ordered Mg₀.₈Hg₀.₂O (#87)
functional: HSE06+BSE
refractive index at 589 nm with excitons: 2.192

scandium indium oxide Sc₃InO (#221)
functional: DFT (LDA)
density of states within about 0.2 eV of the Fermi level: 0.592 states/eV per atom

La2YScO6 (R3)
functional: DFT (PBEsol)
volume: 15 Å³ per atom

ordered MgMnSi₀.₇₅Ge₀.₂₅ (#107)
functional: hybrid DFT (HSE06)
remark: not the ground state
density of states within about 0.4 eV of the Fermi level: 0.281 states/eV per atom
spin polarisation near the Fermi level: -17.43 %
largest spin moment on one atom: 4.162 μB

Rh-Cu compound Rh₂Cu₃ (#166), (0001)-plane biaxial strain: +1.5%, cell clamped out of plane
functional: PET-MAD-S 1.6 (machine-learned potential)
lowest optical phonon at the zone centre (negative if imaginary): 71.65 cm⁻¹

cadmium tin zinc telluride CdSnZn₂Te₄ (#12), +1% biaxial strain parallel to (010)
functional: PET-OMat-S (machine-learned potential)
energy relative to the unstrained cell: 1.072 meV/atom
mean in-plane stress, positive in tension: 0.695 GPa

Ag1 C4 N4 Ni1 (#63)
functional: PET-OMat-S+D3(BJ) (machine-learned potential)
highest zone-centre vibration of the computed cell: 2240 cm⁻¹

Mg2CdO3 (Pmmm)
functional: DFT (PBEsol)
lowest optical phonon at the zone centre (negative if imaginary): 108.0 cm⁻¹
mean lattice thermal conductivity at 300 K: 5.133 W/(m K)
mean lattice thermal conductivity at 300 K with a single isotope of each element: 5.182 W/(m K)